PET-MAD-S 1.6 (machine-learned potential) gives Pd₂AuSn (#47) a volume of 17 Å³ per atom. PBEsol predicts that Pb₂Mg₂S₃Se (#160) has an electron effective mass of 0.28 electron masses. PBEsol gives NbSi5C6 (P-4m2) a density of states within about 0.4 eV of the Fermi level of 0.231 states/eV per atom, a shear modulus (Hill average) of 116.1 GPa, a Young's modulus (Hill average) of 295.0 GPa, an elastic constant C11 of 445.1 GPa, an elastic constant C12 of 41.78 GPa and an elastic constant C13 of 146.9 GPa. PBEsol predicts that MnB₂ (#191) (on the lattice of NbB2) has a density of states within about 0.2 eV of the Fermi level of 0.543 states/eV per atom, a mean Fermi velocity of 2.936 10⁵ m/s, a spin polarisation near the Fermi level of 38.52 %, a shear modulus (Hill average) of 55.80 GPa, a Young's modulus (Hill average) of 119.5 GPa and an elastic constant C11 of 306.4 GPa. N12 gives Mg5NiIn (P4/mmm) (+1.5% biaxial strain in the (001) plane) a density of states within about 0.2 eV of the Fermi level of 0.382 states/eV per atom and a mean in-plane stress, positive in tension of 1.020 GPa. PET-OMAD-S (machine-learned potential) gives Ba₅Ga₅Sn (#187) (+2.4% biaxial strain in the (0001) plane) a volume of 31 Å³ per atom. r2SCAN+D3(BJ) predicts that C₆H₆BrN (#11) (at 3 GPa) (remark: without LO-TO splitting) has a highest zone-center phonon of 3233 cm⁻¹. r2SCAN+D3(BJ) predicts that In2H2FBr3 (P3m1) has a volume of 18 Å³ per atom. HSE06+D3(BJ) gives C2H3CuClN (P21/m) (on the lattice of C2H3AuClN) a theoretical smallest direct gap of 4.469 eV and a median energy of the optical transitions of 9.902 eV. MACE-MPA-0 (machine-learned potential) predicts that Pb₂Al₂O₅ (#71) has a volume of 21 Å³ per atom. PBEsol gives MgTa₂S₄ (#44) a volume of 18 Å³ per atom. LDA predicts that PtPd₂Au (#123) (+1% biaxial strain in the (001) plane) has a theoretical band gap of 0.0 eV.